Calculated properties

| Compound | Symmetry | Functional | Remark | Piezoelectric strain coefficient d11 [pC/N] | Piezoelectric strain coefficient d12 [pC/N] | Piezoelectric strain coefficient d13 [pC/N] | Piezoelectric strain coefficient d14 [pC/N] | Piezoelectric strain coefficient d15 [pC/N] | Piezoelectric strain coefficient d16 [pC/N] |
|---|---|---|---|---|---|---|---|---|---|
| triclinic MoSc2MgO6 | P1, #1 | r2SCAN+U and HSE06 | signs depend on the cell's orientation | -0.3 | 1.3 | -0.4 | 2.6 | 0.1 | 0.1 |